Computed values

Formula	Theory	Remark	0 K thermochemical threshold energy [eV]
gas-phase dissociative ionization e⁻ + MgPh2 → MgPh + Ph⁺ + 2 e⁻	ωB97M-V//ωB97X-D3(BJ)	not checked against measurements	11.23
electron ionization of gaseous Mn(CF3)(CO)5 with neutral loss of Mn(CO)5 to leave CF3⁺ and 2 free electrons	r2SCAN-D4//ωB97X-D3(BJ)	not checked against measurements	11.34